Simulation summary

Within PBE0@PBE, a two-dimensional crystal of 2H-CdI₂ (2 ML) is found to have an ionization energy of 7.28 eV.